Computed values

## NiNbGe (space group P6$_{3}$mc)
r2SCAN results
resistivity ρ at 300 K: 45.7 uOhm cm

## TiClI$_{3}$ (space group P6$_{3}$mc), P = 3 GPa
optB88-vdW results
cell volume per atom: 33.8 Å³ per atom

## Cd$_{5}$Se$_{3}$Te$_{2}$ (space group R3m)
r2SCAN results
enthalpy of formation: -0.67 eV atom⁻¹

## Ta3NbW2Cu2 (space group Pmm2)
PBEsol results
incompressibility: 221 GPa